Calculated properties

Pb6CdSe7 in R-3m by DFT (PBEsol) (remark: doubtful: the gap is so narrow that the bands may be inverted) => directionally averaged hole effective mass (harmonic mean) 0.131 mₑ